Calculated properties

HSE06 run on cubic PdNa2H6 [Fm-3m], +2% [001] uniaxial strain finished: calculated band gap = 3.8 eV
DD-PBE0+SOC run on orthorhombic Li2Na2Cs4TeSe3 [Fmm2] finished: calculated band gap = 3.6 eV